Crystal	Symmetry	Case	Functional	Remark	Result
La3Cr2N6 (101)	I4/mmm, #139	d_slab = 3.7 Å	HISS	doubtful: this k-mesh is coarse for a metal	workfunction 3.5 eV
Mn2Ga5 (100)	P4/mbm, #127	d_slab = 4.3 Å	BEEF-vdW	-	workfunction 4.3 eV
In2GaAl3As6	P3m1, #156	substitutional Sn on the In site (site 2 of 2), sublattice concentration 1/8	GGA-PBEsol	doubtful	calculated largest energy gap near the Fermi level 0.237 eV
LaNi2GeSb	P4/nmm	-	HSE	-	N(E) within ~0.2 eV of EF 0.336 states/eV per atom
Ge5Si2C9	Pm, #6	substitutional Li on the Si site (next to 1 C), x_Li = 12.5%	BEEF-vdW	-	N(E) within ~0.4 eV of EF 0.159 states/eV per atom
Ti2GaN	-	(11-20) film, about 9 Å thick (on the ordered crystal's own axes), with Hf for the outermost Ti	HSE	-	N(E) within ~0.2 eV of EF 0.375 states/eV per atom; spin polarization P close to the Fermi level 1.76 %; largest local magnetic moment (spin contribution) 0.080 Bohr magnetons
Ca2ZnN2 (100)	I4/mmm, #139	d_slab = 5.3 Å	r²SCAN	-	mean nearest-neighbour (NN) spacing 2.011 angstrom; film thickness (nucleus to nucleus) 3.869 angstrom; minimum atomic pair distance r_min 1.823 angstrom
Cr2Mn3Al (110)	P4/mmm, #123	d_slab = 5.9 Å	GGA-PBEsol	doubtful	surface energy γ 3.0 J m-2
Mg14InBi	P4/mmm	-	GGA-PBEsol	-	N(E) within ~0.4 eV of EF 0.414 states/eV per atom
CaGeSeO6 (11-20)	P312, #149	d_slab = 9.8 Å	DFT-LDA	-	ionization potential 7.3 eV
ZrV3C4	R-3m	neutral C vacancy (next to 3 V and 3 Zr), 32-atom cell	DFT-LDA	-	N(E) within ~0.4 eV of EF 0.505 states/eV per atom
Y2IrRh	P4/mmm, #123	-	HSE	-	N(E) within ~0.4 eV of EF 0.326 states/eV per atom
Ag6Zn6Sn	C2/m, #12	neutral Ag monovacancy (site 1 of 3), 26 atoms per supercell	r²SCAN	-	mean radial displacement of the defect's first coordination shell (positive outward) -0.042 angstrom; maximum change in position of a host atom 0.158 angstrom
InSbSe3 (100)	Pnma, #62	d_slab = 5.0 Å	GGA-PBEsol	-	electron affinity χ 4.9 eV
Ru2CoAl3	P4/mmm, #123	neutral Al monovacancy (8-fold site), pure-element reservoirs, 24-atom supercell	MS0	-	defect formation enthalpy ΔHf 5.1 eV
Sr4In2N	I41/amd	-	DFT-LDA	-	N(E) within ~0.4 eV of EF 0.470 states/eV per atom